Computed values

F-modified a-InGaZnO₄ (O → 2 F, 0.9 per nm²), initially bare, recoil ejection of InF from the surface, kick along the outward normal to the group InF as a whole with ligands that it shared with its neighbours, which has 3 In-O and 1 F-Ga bonds to the surface and whose In lies 1.10 Å below the highest atom, 1.16 nm² cell at 0 K, one trajectory after a recoil of 13.1 eV by r²SCAN molecular dynamics (remark: a learned potential made the glass) => restoring force on the InF group at t = 132.43 fs 1.71 eV/Å, restoring force on the InF group at t = 174.42 fs 0.62 eV/Å